With PBEsol, we obtain for a neutral H vacancy (next to 1 Ce, 10 H and 3 Y) in Y2CeH9 in P-3m1 (36-atom cell) a largest atomic spin magnetic moment of 0.821 μB.
With PET-OMat-S (machine-learned potential), we obtain for IrPtSi2 in Pmc2_1 a modulus of rigidity (Hill average) of 84.31 GPa and an isotropic Young's modulus in the Voigt–Reuss–Hill (VRH) scheme of 221.2 GPa.
With PET-OMat-S (machine-learned potential), we obtain for the D023 TiAl3(100) surface (9.7 Å film) a surface energy per unit area of 1.61 J/m2.
With r2SCAN, we obtain for a neutral interstitial H atom in Y2Sc2InN5 in C2/m (30-atom cell, from the pure elements) a defect formation enthalpy ΔHf of 1.00 eV.